Computed values

Crystal; Symmetry; Case; Functional; Result
double perovskite Ba2ZnMoO6(111) surface; -; -; r2SCAN+rVV10; γ_surf 1.17 J m⁻²
Ga2BiAs (gallium bismuth arsenide); I-42d; (101) facet; r2SCAN+rVV10; γ_surf 0.79 J m⁻²
kesterite-type CZTS; -; -; hybrid DFT (HSE06); "computed smallest direct band-gap energy Eg,dir 1.31 eV; computed Eg (with SOC) 1.31 eV"
LuWO4; P-1; -; r2SCAN+U; mean atomic volume 12.4 Å³/atom